{"formula": "amorphous InGaZnO4 (cooled at 3 K/ps)", "case": "O atom (neighbours Ga at 1.86 Å (which has 4 O), Ga at 1.88 Å (4 O), Ga at 1.88 Å (4 O)), defect-free, quenched sample 3", "xc": "LAK ΔSCF on r²SCAN geometries", "remark": "not checked against measurements; a learned potential made the glass", "O 1s binding energy relative to the average for oxygen in the defect-free film [eV]": 0.99}